Computed values

When Cs2UBr6 (Fm-3m) is calculated with r2SCAN+U, the B_0 is 11 GPa.
We ran DFT-r2SCAN on La2Ni2Ag (P4/mbm) and found that its B_0 is 64 GPa.